Calculated properties

Formula  Case  Theory  Remark  Result
the aqueous cleavage of the Ge-Ge bond of GeH2(GeH3)-GeH3 (a cluster model of germanium) by F⁻  4 further explicit waters, etchant at 1 mol/L, direct path with no adduct  ωB97M-V/SMD//B3LYP-D4  this method missed its lab check; no saddle was found, so a constrained structure stands in for it  Gibbs energy of the first transition state relative to the separated reactants (Ge-F forms and Ge-Ge breaks, 25 °C) 136.7 kJ/mol; Gibbs energy of the second transition state relative to the separated reactants (Ge-O forms, 25 °C) 135.2 kJ/mol
H3PO4-mediated hydrolysis of the Si–Br bond on halogen-etched silicon in aqueous media (cluster model: Si(SiH3)3–Br)  extra explicit waters: 3, etchant: 1 M, mechanism: associative  ωB97M-V/SMD//B3LYP-D4  this method missed its lab check; no saddle was found, so a constrained structure stands in for it  Gibbs energy of the first transition state relative to the separated reactants (Si-O forms, 25 °C) 33.4 kJ/mol
cleavage of the Ge–O bond by HF in water for the Ge(OH)-OGeOH cluster model of GeO  extra explicit waters: 3, etchant: 1 M, mechanism: associative  LC-ωPBE-D3(BJ)/SMD//B3LYP-D4  this method missed its lab check; no saddle was found, so a constrained structure stands in for it  Gibbs energy of the first transition state relative to the separated reactants (Ge-F forms and 2 H transfers, 25 °C) 24.7 kJ/mol; Gibbs energy of the fourth transition state relative to the separated reactants (Ge-O forms and Ge-O breaks, 25 °C) -7.5 kJ/mol
cleavage of the Zr–O bond by H3PO4 in water for the Zr(OH)3-OZr(OH)3 cluster model of ZrO2  etchant at 1 mol/L, no additional explicit waters, path with prior binding of the new group to the metal  PBE0-D3(BJ)/SMD//B3LYP-D4  this method missed its lab check; in ωB97M-V/SMD it lies below a neighboring minimum, so is no barrier from that side; includes the metal's uptake of water; the metal may hold too few waters; forms with a further bridge, which can be much lower, were left out  Gibbs energy of the first transition state relative to the separated reactants (Zr-O forms, 25 °C) -32.6 kJ/mol; Gibbs energy of the second transition state relative to the separated reactants (H transfer, 25 °C) -34.1 kJ/mol
water-mediated scission of the Si–O bond in the silicon model cluster SiH2(SiH3)–OH in the aqueous phase  3 additional explicit water molecules, pure water, associative mechanism  DLPNO-CCSD(T)/CBS//B3LYP-D4 plus ωB97M-V/SMD solvation  this method missed its lab check; in ωB97M-V/SMD it lies below a neighboring minimum, so is no barrier from that side  Gibbs energy of the first transition state relative to the separated reactants (Si-O forms and 2 H transfers, 25 °C) 105.2 kJ/mol; Gibbs energy of the second transition state relative to the separated reactants (Si-O breaks and 2 H transfers, 25 °C) 106.5 kJ/mol
F⁻-induced Si-Ge bond rupture with NH4⁺ present in the Si(GeH3)2(OH)-GeH3 cluster model of SiGe in aqueous media  3 additional explicit water molecules, 1 M preassociated etchant, associative pathway  r²SCAN-D4/SMD//B3LYP-D4  this method missed its lab check; the vibrations don't confirm a saddle  Gibbs energy of the first transition state relative to the separated reactants (Si-F forms, 25 °C) 46.7 kJ/mol
HF2⁻-induced splitting of SiH2(GeH3)-OH (SiGe model cluster) at its Si–O bond under aqueous conditions  extra explicit waters: 3, etchant: 1 M, mechanism: associative  PBE0-D3(BJ)/SMD//B3LYP-D4  this method missed its lab check; no saddle was found, so a constrained structure stands in for it  Gibbs energy of the first transition state relative to the separated reactants (Si-F forms, 25 °C) 51.1 kJ/mol; Gibbs energy of the third transition state relative to the separated reactants (Si-O breaks, 25 °C) 35.9 kJ/mol
cleavage of the Ge–O bond by HCl in water for the Ge(OH)-OGeOH cluster model of GeO  3 additional explicit water molecules, 1 M preassociated etchant, associative pathway  LC-ωPBE-D3(BJ)/SMD//B3LYP-D4  this method missed its lab check; no saddle was found, so a constrained structure stands in for it  Gibbs energy of the first transition state relative to the separated reactants (Ge-O forms, 25 °C) 16.9 kJ/mol
the aqueous oxidation of the Cd-S bond of Cd(OH)(H2O)2-SH (a cluster model of CdS) by Br2  3 further explicit waters, etchant at 1 mol/L, multistep oxidation  r²SCAN-D4/SMD//B3LYP-D4  this method missed its lab check; no saddle was found, so a constrained structure stands in for it; includes the metal's uptake of water; the metal may hold too few waters  Gibbs energy of the first transition state relative to the separated reactants (S-Br forms, 25 °C) 6.7 kJ/mol
the aqueous oxidation of the Si-Si bond of Si(SiH3)F2-SiH3 (a cluster model of silicon) by H2O2  2 further explicit waters, etchant at 1 mol/L, multistep oxidation  ωB97M-V/SMD//B3LYP-D4  this method missed its lab check; in ωB97M-V/SMD it lies below a neighboring minimum, so is no barrier from that side  Gibbs energy of the first transition state relative to the separated reactants (Si-O forms and H transfer, 25 °C) 38.6 kJ/mol
OH⁻-mediated aqueous cleavage of the Ge-Ge bond of GeH-Ge at a cage corner, in a ten-atom germanium cluster model capped with H mimicking a (111) face  explicit solvation by 3 extra waters, 1 molar etchant, direct channel, not via an adduct  LC-ωPBE-D3(BJ)/SMD//B3LYP-D4  this method missed its lab check; no saddle was found, so a constrained structure stands in for it  Gibbs energy of the first transition state relative to the separated reactants (Ge-O forms and Ge-Ge breaks, 25 °C) 114.1 kJ/mol
the aqueous oxidation of the Si-Si bond of SiH-Si at a corner of a ten-atom cage cut from silicon and capped with H, as on a (111) face (a cluster model of silicon) by peracetic acid with HF  3 further explicit waters, etchant at 1 mol/L, its parts already together, multistep oxidation  LC-ωPBE-D3(BJ)/SMD//B3LYP-D4  this method missed its lab check; in ωB97M-V/SMD it lies below a neighboring minimum, so is no barrier from that side  Gibbs energy of the first transition state relative to the separated reactants (Si-O forms and H transfer, 25 °C) 112.5 kJ/mol
hydrolytic splitting of the Ge–Ge bond of the Ge model cluster GeH(GeH3)2-GeH3 in water with the help of NH3  explicit solvation by 3 extra waters, 1 molar etchant, direct channel, not via an adduct  PBE0-D3(BJ)/SMD//B3LYP-D4  this method missed its lab check; no saddle was found, so a constrained structure stands in for it  Gibbs energy of the first transition state relative to the separated reactants (Ge-O forms and Ge-Ge breaks, 25 °C) 130.8 kJ/mol
the aqueous cleavage of the Ge-Ge bond of Ge(SiH3)2(OH)-GeH3 (a cluster model of SiGe) by HF2⁻  3 further explicit waters, etchant at 1 mol/L, direct path with no adduct  PBE0-D3(BJ)/SMD//B3LYP-D4  this method missed its lab check; the vibrations don't confirm a saddle  Gibbs energy of the first transition state relative to the separated reactants (Ge-F forms and Ge-Ge breaks, 25 °C) 131.3 kJ/mol
the aqueous cleavage of the B-O bond of BF2-OSi(OH)3 (a cluster model of borosilicate glass) by HF with HCl  3 further explicit waters, etchant at 1 mol/L, its parts already together, associative path  LC-ωPBE-D3(BJ)/SMD//B3LYP-D4  this method missed its lab check; no saddle was found, so a constrained structure stands in for it  Gibbs energy of the first transition state relative to the separated reactants (B-F forms and H transfer, 25 °C) 20.3 kJ/mol; Gibbs energy of the third transition state relative to the separated reactants (B-O breaks, 25 °C) 42.4 kJ/mol
HF2⁻-induced splitting of SiH2(OH)-SnH3 (SiGeSn model cluster) at its Si–Sn bond under aqueous conditions  extra explicit waters: 3, etchant: 1 M, mechanism: associative  r²SCAN-D4/SMD//B3LYP-D4  this method missed its lab check; no saddle was found, so a constrained structure stands in for it  Gibbs energy of the first transition state relative to the separated reactants (Si-F forms, 25 °C) 46.7 kJ/mol
the aqueous cleavage of the Si-O bond of Si(GeH3)3-OH (a cluster model of SiGe) by HF  3 further explicit waters, etchant at 1 mol/L, associative path  ωB97M-V/C-PCM//B3LYP-D4  this method missed its lab check; in ωB97M-V/SMD it lies below a neighboring minimum, so is no barrier from that side  Gibbs energy of the first transition state relative to the separated reactants (Si-F forms and 2 H transfers, 25 °C) 65.4 kJ/mol
the aqueous cleavage of the Si-O bond of SiF3-OSiH3 (a cluster model of SiO2) by OH⁻  4 further explicit waters, etchant at 1 mol/L, associative path  ωB97M-V/C-PCM//B3LYP-D4  this method missed its lab check; no saddle was found, so a constrained structure stands in for it; in ωB97M-V/SMD it lies below a neighboring minimum, so is no barrier from that side  Gibbs energy of the first transition state relative to the separated reactants (Si-O forms and H transfer, 25 °C) 33.6 kJ/mol
the aqueous cleavage of the Si-O bond of Si(CH3)(OH)2-OSiH3 (a cluster model of a low-k organosilicate) by water (helped by acetic acid)  3 further explicit waters, etchant at 1 mol/L, associative path  LC-ωPBE-D3(BJ)/SMD//B3LYP-D4  this method missed its lab check; in ωB97M-V/SMD it lies below a neighboring minimum, so is no barrier from that side  Gibbs energy of the first transition state relative to the separated reactants (Si-O forms, 25 °C) 71.2 kJ/mol
cleavage of the Si-C bond in SiF3-CH2F by aqueous F⁻, a cluster model for as-deposited and plasma-treated low-k dielectrics  extra explicit waters: 3, etchant: 1 M, mechanism: associative  PBE0-D3(BJ)/SMD//B3LYP-D4  this method missed its lab check; no saddle was found, so a constrained structure stands in for it  Gibbs energy of the first transition state relative to the separated reactants (Si-F forms, 25 °C) 33.1 kJ/mol
cleavage of the Ge–O bond by aqueous F⁻ in the Ge(SiH3)3-OH cluster model of SiGe  extra explicit waters: 3, etchant: 1 M, mechanism: associative  ωB97M-V/SMD//B3LYP-D4  this method missed its lab check; no saddle was found, so a constrained structure stands in for it  Gibbs energy of the first transition state relative to the separated reactants (Ge-F forms, 25 °C) 62.0 kJ/mol
cleavage of the Ti–O bond by H2SO4 in water for the Ti(OH)3-OTi(OH)3 cluster model of TiO2  3 extra explicit H2O, [preassociated etchant] = 1 M, via initial coordination of the entering group to the metal  LC-ωPBE-D3(BJ)/SMD//B3LYP-D4  this method missed its lab check; no saddle was found, so a constrained structure stands in for it; includes the metal's uptake of water; the metal may hold too few waters; forms with a further bridge, which can be much lower, were left out  Gibbs energy of the first transition state relative to the separated reactants (Ti-O forms, 25 °C) -29.3 kJ/mol
the aqueous cleavage of the Si-C bond of SiF3-CH2F (a cluster model of a low-k film, as made or after a plasma) by acid hydrolysis with H3O⁺  3 further explicit waters, etchant at 1 mol/L, associative path  DLPNO-CCSD(T)/CBS//B3LYP-D4 plus ωB97M-V/SMD solvation  this method missed its lab check; in ωB97M-V/SMD it lies below a neighboring minimum, so is no barrier from that side; probably too high, as the hydronium must stay beside the bond  Gibbs energy of the first transition state relative to the separated reactants (Si-O forms and H transfer, 25 °C) 46.7 kJ/mol
the aqueous cleavage of the Si-Si bond of SiH2(OH)-SiH3 (a cluster model of silicon) by HF2⁻ with NH4⁺  3 further explicit waters, etchant at 1 mol/L, its parts already together, associative path  ωB97M-V/C-PCM//B3LYP-D4  this method missed its lab check; no saddle was found, so a constrained structure stands in for it  Gibbs energy of the first transition state relative to the separated reactants (Si-F forms and 2 H transfers, 25 °C) 79.5 kJ/mol
aqueous oxidation of the Si-Sb bond of Si(OH)3-SbH2 (a cluster model of antimony-doped silicon) by H2O2  1 M etchant, +3 explicit H2O, multi-step oxidation  r²SCAN-D4/SMD//B3LYP-D4  this method missed its lab check; in ωB97M-V/SMD it lies below a neighboring minimum, so is no barrier from that side  Gibbs energy of the first transition state relative to the separated reactants (Si-O forms and H transfer, 25 °C) 53.6 kJ/mol
the aqueous cleavage of the Hf-O bond of HfF3-OSi(OH)3 (a cluster model of a silicate of Hf) by HF  3 further explicit waters, etchant at 1 mol/L, a path on which the metal first binds the new group  r²SCAN-D4/SMD//B3LYP-D4  this method missed its lab check; includes the metal's uptake of water; the metal may hold too few waters; forms with a further bridge, which can be much lower, were left out  Gibbs energy of the first transition state relative to the separated reactants (Hf-F forms and H transfer, 25 °C) -45.3 kJ/mol; Gibbs energy of the first intermediate relative to the separated reactants (with the bond whole and a new group other than water on the metal, 25 °C) -82.9 kJ/mol; Gibbs energy of the second intermediate relative to the separated reactants (with the bond whole and a new group other than water on the metal, 25 °C) -91.8 kJ/mol; Gibbs energy of the third transition state relative to the separated reactants (Hf-O breaks, 25 °C) -69.4 kJ/mol
HF2⁻-mediated Si–Si scission of SiF3-Si(SiH3)2GeH3 (a cluster representing SiGe) in aqueous medium  extra explicit waters: 3, etchant: 1 M, mechanism: associative  ωB97M-V/C-PCM//B3LYP-D4  this method missed its lab check; no saddle was found, so a constrained structure stands in for it  Gibbs energy of the first transition state relative to the separated reactants (Si-F forms, 25 °C) 29.2 kJ/mol
the aqueous cleavage of the Si-O bond of Si(C(CH3)3)(OH)2-OSiH3 (a cluster model of a low-k film or a silane's monolayer) by water  3 further explicit waters, in pure water, associative path  LC-ωPBE-D3(BJ)/SMD//B3LYP-D4  this method missed its lab check; in ωB97M-V/SMD it lies below a neighboring minimum, so is no barrier from that side  Gibbs energy of the first transition state relative to the separated reactants (Si-O forms and 2 H transfers, 25 °C) 115.1 kJ/mol; Gibbs energy of the second transition state relative to the separated reactants (Si-O breaks and H transfer, 25 °C) 113.7 kJ/mol
aqueous cleavage of the Ti-N bond of Ti(OOH)(OH)2-NHTi(OH)3 (a cluster model of titanium nitride in peroxide) by H2O2 (keeping its O-O bond)  with 3 extra explicit water molecules and 1 M etchant, route where the new group first attaches to the metal  r²SCAN-D4/SMD//B3LYP-D4  this method missed its lab check; includes the metal's uptake of water; the metal may hold too few waters; forms with a further bridge, which can be much lower, were left out  Gibbs energy of the first transition state relative to the separated reactants (Ti-O forms, 25 °C) 25.1 kJ/mol; Gibbs energy of the first intermediate relative to the separated reactants (with the bond whole and a new group other than water on the metal, 25 °C) -2.5 kJ/mol; Gibbs energy of the second intermediate relative to the separated reactants (with the bond whole and a new group other than water on the metal, 25 °C) -39.6 kJ/mol; Gibbs energy of the third transition state relative to the separated reactants (H transfer, 25 °C) -39.4 kJ/mol; Gibbs energy of the third intermediate relative to the separated reactants (with the bond whole and a new group other than water on the metal, 25 °C) -64.1 kJ/mol
Si(SiH3)3-SiH3 + ClO⁻ reaction in water (Si–Si bond oxidation, silicon cluster model)  1 M etchant, +3 explicit H2O, multi-step oxidation  ωB97M-V/C-PCM//B3LYP-D4  this method missed its lab check; no saddle was found, so a constrained structure stands in for it  Gibbs energy of the first transition state relative to the separated reactants (Si-O forms, 25 °C) 38.9 kJ/mol
reaction of the SiGe oxide model cluster Si(OH)3-OGe(OH)3 with H3PO4 and H3O⁺ in water that breaks the Si–O bond  3 additional explicit water molecules, 1 M preassociated etchant, associative pathway  ωB97M-V/C-PCM//B3LYP-D4  this method missed its lab check; in ωB97M-V/SMD it lies below a neighboring minimum, so is no barrier from that side  Gibbs energy of the first transition state relative to the separated reactants (Si-O forms, 25 °C) 45.1 kJ/mol; Gibbs energy of the third transition state relative to the separated reactants (Si-O breaks, 25 °C) 65.4 kJ/mol
the aqueous cleavage of the Si-Si bond of SiH2F-SiH3 (a cluster model of silicon) by NH2O⁻  3 further explicit waters, etchant at 1 mol/L, associative path  ωB97M-V/SMD//B3LYP-D4  this method missed its lab check; no saddle was found, so a constrained structure stands in for it  Gibbs energy of the first transition state relative to the separated reactants (Si-O forms, 25 °C) 28.1 kJ/mol